Simulation summary

At the WC level, ε-Fe₃N shows a total magnetic moment per atom of 1.38 Bohr magnetons per atom. Measurements on it find a saturation moment per atom of 1.5 μB (ε).
At the DFT (PBEsol) level, BaMnSb₂ (I4/mmm, #139) ((001)-plane biaxial strain: +2%) shows a total magnetic moment per atom of 0.00 Bohr magnetons per atom.
According to LAK, DyFeNi₄ (P6̄m2, #187) has a total magnetic moment per atom of 1.55 Bohr magnetons per atom. Experiment gives DyFeNi4 (P6/mmm) a saturation moment per atom of 0.773 μB.
At the DFT (PBEsol) level, BaY₂MnO₅ (Immm, #71) (under uniaxial strain of +1.6% in the [100] direction) shows a total magnetic moment per atom of 0.46 Bohr magnetons per atom.
At the DFT (r2SCAN) level, La3Ga5MnO14 (P321) shows a total magnetic moment per atom of 0.13 Bohr magnetons per atom.
At the DFT-LDA level, Rb4FeSbCl12 (P4/mmm) shows a total magnetic moment per atom of 0.27 Bohr magnetons per atom.
At the DFT (r2SCAN) level, IrCo₂Ni (P6̄m2, #187) shows a total magnetic moment per atom of 1.29 Bohr magnetons per atom.
According to DFT (r2SCAN), CaMn2Sb2 (P-3m1) (-1.6% biaxial strain in the (0001) plane) has a total magnetic moment per atom of 0.00 Bohr magnetons per atom.